{"compound": "stannite-type HgCu2GeS4", "system": "bismuth substitutional on sulfur (Bi_S), 1 in 16", "method": "MACE-MPA-0 (machine-learned potential)", "substitution energy [eV]": 1.52}
{"compound": "Pd3Ti5", "space_group": "P4/mmm, tetragonal", "method": "LDA", "N(E) within ~0.4 eV of E_F [states/eV per atom]": 0.973}
{"compound": "Nb2TaSiC4", "space_group": "P3m1, trigonal", "system": "nitrogen substitutional on carbon (N_C) (next to 3 Nb and 1 Si), 1 in 16", "method": "r2SCAN-L", "substitution energy [eV]": -1.72}
{"compound": "MnSc2MgO6", "space_group": "R-3, rhombohedral", "method": "r2SCAN+rVV10", "highest spin moment of any atom [Bohr magnetons]": 2.619}
{"compound": "SnPt6Nb", "space_group": "P4/mmm, tetragonal", "system": "neutral hydrogen at an interstitial site (H_i), 32-atom cell", "method": "MS-B86bl", "N(E) within ~0.4 eV of E_F [states/eV per atom]": 0.590}
{"compound": "IrIn2O6", "space_group": "Pnnm", "system": "(100) surface, 10.0 Å film", "method": "HISS+SOC", "N(E) within ~0.2 eV of E_F [states/eV per atom]": 0.299}
{"compound": "ScPd7Ga2", "space_group": "I4/mmm", "system": "(100) surface, 4.0 Å film", "method": "HSE", "remark": "doubtful: it includes the strain energy of another functional's geometry", "γ_surf [J m-2]": 1.46}
{"compound": "PtTeSe4", "space_group": "P-1, triclinic", "system": "sheet, 1 layer", "method": "optB88-vdW", "ionization energy [eV]": 5.38}
{"compound": "CaLa2CSn", "space_group": "Cmmm", "method": "MS-B86bl", "N(E) within ~0.4 eV of E_F [states/eV per atom]": 0.297}
{"compound": "ZnAu3", "space_group": "P-6m2, hexagonal", "system": "(11-20) slab, 7.3 Å film", "method": "LDA", "E_vac − E_F [eV]": 4.74}
{"compound": "Ca3Cu7ZnAg", "space_group": "R-3m", "method": "r2SCAN+rVV10", "remark": "doubtful: it includes the strain energy of another functional's geometry", "E_f [eV/atom]": -0.11}
{"compound": "HfZr4NbN6", "space_group": "P3m1", "system": "Se substituting for N (site 6 of 6), 1 in 18", "method": "r2SCAN+SOC", "N(E) within ~0.4 eV of E_F [states/eV per atom]": 0.327}
{"compound": "K4ThO4", "space_group": "C2/m", "system": "neutral Th-on-K antisite (4-fold site), 27-atom cell", "method": "HSE", "remark": "doubtful: a hybrid seldom loses a moment, so this one has probably kept a false state from its start", "calculated max. energy gap near E_F [eV]": 2.583, "calculated HOMO-LUMO energy gap ΔE_HL [eV]": 0.000, "total magnetic moment per cell [Bohr magnetons]": 0.000, "highest spin moment of any atom [Bohr magnetons]": 0.000}
{"compound": "Rh4Ni5", "system": "(100) film, about 8 Å thick ({110} on the underlying cubic axes)", "method": "PBEsol+DMFT", "max. long-lived d moment (PM state) [Bohr magnetons]": 0.655, "largest equal-time local magnetic moment of any d shell [Bohr magnetons]": 1.282, "quasiparticle mass renormalisation": 1.922}
{"compound": "InPd3", "space_group": "P63/mmc, hexagonal", "method": "GGA-PBEsol", "N(E) within ~0.2 eV of E_F [states/eV per atom]": 0.817, "G_Hill [GPa]": 43.78, "Hill-averaged Young's modulus [GPa]": 121.1, "C11 [GPa]": 227.5, "C12 [GPa]": 156.1, "C13 [GPa]": 125.9}
{"compound": "Ni6Sc2Si", "space_group": "C2/m, monoclinic", "method": "r²SCAN", "N(E) within ~0.2 eV of E_F [states/eV per atom]": 0.536}
{"compound": "ordered Cs0.5Rb0.5TlI2", "space_group": "P2/m, monoclinic", "system": "mercury substitutional on thallium (Hg_Tl) (site 1 of 2), 1 in 8", "method": "r2SCAN+rVV10", "substitution energy [eV]": 1.81}
{"compound": "Ti2CoIrAs2", "space_group": "P-4m2", "method": "r²SCAN", "θ_D^el [K]": 408.2}
{"compound": "SnPd2Ti", "space_group": "I4/mmm, tetragonal", "method": "rev-vdW-DF2", "N(E) within ~0.2 eV of E_F [states/eV per atom]": 0.545, "mean Fermi velocity ⟨v_F⟩ [10⁵ m/s]": 2.939}
{"compound": "MnScGe", "space_group": "I4/mmm, tetragonal", "system": "yttrium substitutional on scandium (Y_Sc), 1 in 10", "method": "r²SCAN", "lattice parameter a [Å]": 3.928, "length of lattice vector c [Å]": 14.15, "avg. dopant–NN distance (9 neighbors) [Å]": 3.026, "relative change in mean atomic volume [%]": 1.688}
{"compound": "Al9CoMo2", "space_group": "P1, triclinic", "system": "neutral vacancy on the aluminum sublattice (V_Al) (site 2 of 5), 36-atom cell", "method": "r²SCAN", "mean outward relaxation of the nearest neighbours around the defect [Å]": -0.045, "greatest distance moved by any host atom [Å]": 0.177}
{"compound": "CsBC2F8", "space_group": "P21/m, monoclinic", "system": "(010) slab, 11.3 Å film", "method": "GGA-PBEsol", "calculated min. direct gap [eV]": 6.166}
{"compound": "Nb4Ta2C3", "space_group": "Cm, monoclinic", "method": "optB88-vdW", "N(E) within ~0.4 eV of E_F [states/eV per atom]": 0.463}
{"compound": "Ga2SrSi2", "space_group": "P-3m1, trigonal", "method": "PET-OMat-S (machine-learned potential)", "frequency of the lowest Γ-point optical mode (negative values denote imaginary frequencies) [cm-1]": 52.22}